We ran r²SCAN+rVV10 with HSE06 band edges on a carbon vacancy (V_C) in C9H7NO4Zn [C2/c] (site 8f at 0.22 0.28 0.77, in equilibrium with the phases into which the crystal would decompose) (remark: further charges may be stable) and found that its ΔHf (EF = E_VBM + Eg/2) is 0.80 eV. We ran r²SCAN+rVV10 with HSE06 band edges on C on O's site in BiO(IO3) [Pca21] (site 4a at 0.15 0.7 0.23, in equilibrium with the phases into which the crystal would decompose) (remark: further charges may be stable) and found that its ΔHf (EF = E_VBM + Eg/2) is 8.23 eV. We ran r²SCAN+U on a Sr4Mn3O10(100) slab [Cmce] (terminated by a half layer of O, with 2 O and Sr4Mn3O4 beneath) and found that its occupied surface-state energy relative to the VBM is 0.91 eV, its onset of empty surface states below the bulk CB edge is 0.37 eV and its direction-averaged surface stress (tensile positive) is 0.2 N/m. We ran r²SCAN+rVV10 on La2BC [C2/m] and found that its shortest B–C distance is 1.51 Å and its shortest La–C distance is 2.48 Å. We ran r²SCAN with HSE06 band edges on a fluorine vacancy (V_F) in CaIn2F8 [C2/m] (site 4i at 0.19 0 0.81, in the growth that favours it most) and found that its E_f(q = +1, EF = E_VBM) is -4.25 eV, its E_f(q = 0, EF = E_VBM) is 1.45 eV and its E_f(q = -1, EF = E_VBM) is 7.25 eV. We ran DFT (r2SCAN) on a neutral Mn vacancy in η-Mn3N2 [I4/mmm] (site 2a at 0 0 0, Mn-rich) and found that its defect formation energy is 1.67 eV. We ran hybrid DFT (HSE06) on a natisite-type Na2TiGeO5(001) slab (terminated by a half layer of Na, with O beneath, from the bulk band edges) and found that its valence band maximum below the vacuum level is 4.45 eV. When an Y4In2O(001) slab [P2_1/m] (In-terminated, with Y beneath) is calculated with DFT (r2SCAN), the surface formation energy is 1.02 J/m2. When a Zn2TeSe(001) slab [P-4m2] (terminated by a half layer of Zn, with Se beneath, from the bulk band edges) is calculated with hybrid DFT (HSE06), the E_vac − E_CBM is 3.66 eV. When a Sr6Ni5O15(10-11) slab [R32] (O-terminated, with SrNi beneath, from the bulk band edges) is calculated with r²SCAN+U, the valence band maximum below the vacuum level is 4.52 eV. We ran DFT (r2SCAN) on a La3SnO6(10-11) slab [R-3] (O-terminated, with La beneath, from the bulk band edges) and found that its E_vac − E_CBM is 0.94 eV. We ran hybrid DFT (HSE06) on a CaNiP2O7(100) slab [P-1] (O-terminated, with O beneath, from the bulk band edges) and found that its E_vac − E_CBM is 3.49 eV. We ran r²SCAN with HSE06 band edges on an oxygen vacancy (V_O) in Ba5Si8O21 [C2/c] (site 8f at 0.2 0.39 0.65, in the growth that favours it most) (remark: further charges may be stable; The perfect crystal gains by a distortion that a defect or a carrier set off in another calculation, so it is probably unstable at 0 K, and these numbers are for the undistorted form) and found that its ΔHf (EF = E_VBM + Eg/2) is 0.84 eV. When the (110) surface of CsAgF3 [I4/mcm] (ending in half a plane of Cs over F, from the bulk band edges) is calculated with DFT (r2SCAN), the E_vac − E_CBM is 4.56 eV. We ran r²SCAN with HSE06 band edges on N on O's site in La2Si2O7 [C2/m] (site 2c at 0 0 0.5) and found that its N_unpaired (q = +1) is 2, its N_unpaired (q = 0) is 1 and its N_unpaired (q = -1) is 0.00. We ran DFT (r2SCAN) on an AgZn2GaO4(101) slab [I-42m] (terminated by a half layer of Ag, with O beneath, from the bulk band edges) and found that its E_vac − E_CBM is 5.34 eV.